With HSE06, we obtain for rhombohedral F6 Pu1 Rb1 (No. 148) a theoretical E_g (direct) of 3.78 eV.

With r2SCAN+U, we obtain for Ba3CaLa2Cu6O13 (Cm) a theoretical E_g (direct) of 0.96 eV.